| Compound | Space group | Theory | Cell volume per atom [A^3/atom] |
|---|---|---|---|
| ZrCuSiAs | P4/nmm | DFT (r2SCAN) | 16 |